compound & system & method & remark & result \\
\hline
Si-terminated Mo$_{3}$Si(110) with an adlayer of (CH$_{3}$)$_{3}$CN & 2.03 nm² surface supercell & r2SCAN+rVV10//rev-vdW-DF2 & not checked against measurements & E$_{f}$/adsorbate (mean) at 0.5 per nm², gas references CH$_{4}$, NH$_{3}$ and H$_{2}$ 2.21 eV; E$_{f}$/adsorbate (mean) at 1.0 per nm², gas references CH$_{4}$, NH$_{3}$ and H$_{2}$ 2.19 eV; E$_{f}$/adsorbate (mean) at 1.5 per nm², gas references CH$_{4}$, NH$_{3}$ and H$_{2}$ 2.19 eV; E$_{f}$/adsorbate (mean) at 2.0 per nm², gas references CH$_{4}$, NH$_{3}$ and H$_{2}$ 2.21 eV; E$_{f}$/adsorbate (mean) at 2.5 per nm², gas references CH$_{4}$, NH$_{3}$ and H$_{2}$ 2.31 eV; E$_{f}$/adsorbate (mean) at 3.0 per nm², gas references CH$_{4}$, NH$_{3}$ and H$_{2}$ 2.39 eV \\
an adlayer of atomic O on Co/Si-terminated CoSi2(110) & 1.21 nm² cell & RPBE//rev-vdW-DF2 & not checked against measurements; the surface itself rearranges; at best metastable in rev-vdW-DF2; lies above a mixture of thinner and denser layers in rev-vdW-DF2; the program warned about an electronic state; may be far too high, as forms that rebuild the surface were set aside & average formation energy per adsorbate at a coverage of 18.1 nm⁻², relative to gas-phase O$_{2}$ -2.74 eV \\
adlayer of WCp on W(110) & 1.78 nm² surface supercell & r2SCAN+rVV10//rev-vdW-DF2 & not checked against measurements; lies above a mixture of thinner and denser layers in rev-vdW-DF2 & average formation energy per adsorbate at a coverage of 1.1 nm⁻², relative to bulk W and gas-phase CH$_{4}$ and H$_{2}$ 5.01 eV \\
OH* on Mo(110) & 1.12 nm² surface supercell & RPBE//rev-vdW-DF2 & - & mean reaction energy per adsorbate for forming the adlayer from H$_{2}$O(g) and H$_{2}$(g), at 0.9 nm⁻² -0.88 eV; mean reaction energy per adsorbate for forming the adlayer from H$_{2}$O(g) and H$_{2}$(g), at 2.7 nm⁻² -0.89 eV; mean reaction energy per adsorbate for forming the adlayer from H$_{2}$O(g) and H$_{2}$(g), at 5.3 nm⁻² -0.83 eV; mean reaction energy per adsorbate for forming the adlayer from H$_{2}$O(g) and H$_{2}$(g), at 8.0 nm⁻² -0.83 eV; mean reaction energy per adsorbate for forming the adlayer from H$_{2}$O(g) and H$_{2}$(g), at 10.7 nm⁻² -0.81 eV; mean reaction energy per adsorbate for forming the adlayer from H$_{2}$O(g) and H$_{2}$(g), at 14.3 nm⁻² -0.66 eV \\
θ-CuAl$_{2}$(001) slab with Al termination and a CH adsorbate layer & 1.46 nm² surface supercell & rev-vdW-DF2 & not checked against measurements & mean reaction energy per adsorbate for forming the adlayer from CH$_{4}$(g) and H$_{2}$(g), at 0.7 nm⁻² 0.74 eV \\
an adlayer of SiH on Si-terminated TaSi2(10-12) & 1.53 nm² cell & optB88-vdW//rev-vdW-DF2 & not checked against measurements; the surface itself rearranges & mean reaction energy per adsorbate for forming the adlayer from SiH$_{4}$(g) and H$_{2}$(g), at 7.9 nm⁻² -0.37 eV; mean reaction energy per adsorbate for forming the adlayer from SiH$_{4}$(g) and H$_{2}$(g), at 11.8 nm⁻² -0.18 eV \\
CH* on Ru(10$\bar{1}$1) & 0.93 nm² surface supercell & r2SCAN+rVV10//rev-vdW-DF2 & - & mean reaction energy per adsorbate for forming the adlayer from CH$_{4}$(g) and H$_{2}$(g), at 1.1 nm⁻² -0.06 eV; mean reaction energy per adsorbate for forming the adlayer from CH$_{4}$(g) and H$_{2}$(g), at 4.3 nm⁻² 0.07 eV; mean reaction energy per adsorbate for forming the adlayer from CH$_{4}$(g) and H$_{2}$(g), at 7.6 nm⁻² 0.34 eV; mean reaction energy per adsorbate for forming the adlayer from CH$_{4}$(g) and H$_{2}$(g), at 9.7 nm⁻² 0.46 eV; mean reaction energy per adsorbate for forming the adlayer from CH$_{4}$(g) and H$_{2}$(g), at 11.9 nm⁻² 0.60 eV; mean reaction energy per adsorbate for forming the adlayer from CH$_{4}$(g) and H$_{2}$(g), at 15.1 nm⁻² 0.86 eV \\
adlayer of dmap on Ni-terminated δ-Ni2Si(100) (axes b < a < c) & 1.05 nm² cell, dmap: 1-dimethylamino-2-propoxide & optB88-vdW//rev-vdW-DF2 & not checked against measurements & average formation energy per adsorbate at a coverage of 1.0 nm⁻², relative to gas-phase CH$_{4}$, H$_{2}$O, NH$_{3}$ and H$_{2}$ 2.38 eV; average formation energy per adsorbate at a coverage of 1.9 nm⁻², relative to gas-phase CH$_{4}$, H$_{2}$O, NH$_{3}$ and H$_{2}$ 2.65 eV; average formation energy per adsorbate at a coverage of 2.9 nm⁻², relative to gas-phase CH$_{4}$, H$_{2}$O, NH$_{3}$ and H$_{2}$ 2.92 eV; average formation energy per adsorbate at a coverage of 3.8 nm⁻², relative to gas-phase CH$_{4}$, H$_{2}$O, NH$_{3}$ and H$_{2}$ 3.41 eV \\
OH adsorbed on Al/Ir-terminated IrAl(110) & 1.02 nm² surface supercell & r2SCAN+rVV10//rev-vdW-DF2 & not checked against measurements; the surface itself rearranges; lies above a mixture of thinner and denser layers in rev-vdW-DF2 & mean reaction energy per adsorbate for forming the adlayer from H$_{2}$O(g) and H$_{2}$(g), at 9.8 nm⁻² -0.70 eV \\
adlayer of CH$_{3}$C on Si-terminated PtSi(011) (axes b < a < c) & 1.58 nm² surface supercell & RPBE//rev-vdW-DF2 & not checked against measurements; the surface itself rearranges & mean reaction energy per adsorbate for forming the adlayer from CH$_{4}$(g) and H$_{2}$(g), at 2.5 nm⁻² 3.01 eV; mean reaction energy per adsorbate for forming the adlayer from CH$_{4}$(g) and H$_{2}$(g), at 3.8 nm⁻² 3.02 eV; mean reaction energy per adsorbate for forming the adlayer from CH$_{4}$(g) and H$_{2}$(g), at 7.6 nm⁻² 3.24 eV; mean reaction energy per adsorbate for forming the adlayer from CH$_{4}$(g) and H$_{2}$(g), at 8.9 nm⁻² 3.47 eV \\
layer of Al adatoms on the Al-terminated (110) surface of Al$_{3}$Ti & 1.4 nm² surface supercell & optB88-vdW//rev-vdW-DF2 & not checked against measurements; lies above a mixture of thinner and denser layers in rev-vdW-DF2 & adlayer formation energy per adsorbate at 8.6/nm², with bulk Al as the reference state -0.01 eV; adlayer formation energy per adsorbate at 10.7/nm², with bulk Al as the reference state -0.01 eV; adlayer formation energy per adsorbate at 12.9/nm², with bulk Al as the reference state 0.00 eV; adlayer formation energy per adsorbate at 15.0/nm², with bulk Al as the reference state 0.00 eV \\
an adlayer of TiCp on Si-terminated C49-TiSi2(021) (axes a < c < b) & 1.36 nm² cell & optB88-vdW//rev-vdW-DF2 & not checked against measurements & average formation energy per adsorbate at a coverage of 0.7 nm⁻², relative to bulk Ti and gas-phase CH$_{4}$ and H$_{2}$ 2.84 eV; average formation energy per adsorbate at a coverage of 1.5 nm⁻², relative to bulk Ti and gas-phase CH$_{4}$ and H$_{2}$ 2.86 eV; average formation energy per adsorbate at a coverage of 2.2 nm⁻², relative to bulk Ti and gas-phase CH$_{4}$ and H$_{2}$ 3.03 eV; average formation energy per adsorbate at a coverage of 2.9 nm⁻², relative to bulk Ti and gas-phase CH$_{4}$ and H$_{2}$ 3.21 eV \\